Computed values

Within ωB97M-V without VV10//ωB97X-D3(BJ), gaseous MgH(iPr) (name: hydrido(isopropyl)magnesium) (remark: not checked against measurements) is found to have a mean static electronic polarizability of 10.6 Å³.